DFT results

compound, system, functional, remark, result
Ge(001) 2×1 surface without co-adsorbates, "reaction AsH2* → AsH* + H* (decomposition of an adsorbed fragment; the group's H moves to a surface Ge atom that is bonded to its site, and its As atom bonds to a surface Ge atom that is bonded to its site) at neighbouring atoms of two dimers in one row (Ge-AsH2 and Ge-H), 2.56 nm² cell", r2SCAN+rVV10, not checked against measurements, reaction energy -0.22 eV; ΔE to the best-site product found -0.73 eV
bare anatase TiO2(001), "etch step *TiCl3 + HCl(g) → *TiCl3-Cl + H (on 1 Cl) (HCl splitting its H-Cl bond; once the site has reacted with 3 HCl), 1.28 nm² cell", r2SCAN+rVV10, "not checked against measurements; other bonds change too; the product isn't quite the equation's; the surface is metastable, as it has a lower form", reaction energy relative to the separated reactants -0.68 eV
GeO2 glass, "reaction Ge-O + HCl → Ge-Cl + H-O of one molecule with one Ge-O bond, at one 1.74 Å bond picked as typical, with the attacked Ge bonded to 4 O, and the leaving O to 2 Ge at an angle of 127° to the bond", r2SCAN on r2SCAN+rVV10 geometries, the same calculation in r2SCAN+rVV10 missed its lab check on reaction energies; a learned potential made the glass; the attacked bond doesn't fully break, reaction energy relative to the gas-phase molecule and the pristine glass (negative = exothermic) 0.51 eV
reaction Hf(NH2)Cp2Cl2* → Hf(HCl)Cp2(NH)Cl* on Hf/N-terminated HfN(100), -, rev-vdW-DF2, "this method puts whole depositions too far uphill; an adsorbate's ring lies on the surface, and has nearly left its metal", energy of reaction with all species adsorbed separately 1.52 eV
reaction Al(N(CH3)2)(Me-amd)* → Al(N(CH3)2)* + Me-amd* on Al-terminated NiAl(100), "Me-amd: N,N'-dimethylacetamidinate", rev-vdW-DF2, this method puts whole depositions too far uphill, energy of reaction with all species adsorbed separately -0.22 eV
reaction IrO(EtCp)* → IrO* + (EtCp)* on Ir(100), -, optB88-vdW//rev-vdW-DF2, "this method puts whole depositions too far uphill; an adsorbate's ring lies on the surface, and has nearly left its metal", energy of reaction with all species adsorbed separately -1.33 eV
decomposition Ti(CH3)Cl* → TiCl* + CH3* on Si/Ti-terminated C54-structured TiSi2(131) (axes a < b < c), -, optB88-vdW//rev-vdW-DF2, this method puts whole depositions too far uphill, energy of reaction with all species adsorbed separately 0.84 eV
elementary step SiH3OCH3(ad) → CH3O(ad) + SiH3(ad) on HfSi(210) terminated by Si atoms (axis order b < c < a), -, r2SCAN+rVV10//rev-vdW-DF2, not checked against measurements, energy of reaction with all species adsorbed separately -0.14 eV